Computed values

r2SCAN+rVV10 gives a free-standing (001) film of 6 cation layers cut from polar orthorhombic (Pca21) HfO2 (polar axis c, 1×2 cell, with 2 × (OH⁻ added on the positive face and H⁺ added on the negative face), doped with 2 Sc for Hf and 1 O vacancy per 52 Å² cell, dopants in the outermost cation layer at the polarization's positive face) (remark: this method missed its lab check) a segregation energy from the film's middle (negative if favorable) of -0.056 eV per Sc.